Calculated properties

[DFT (PBEsol)] Zn6Te5Se in C2/m: volume = 22.0 Å^3/atom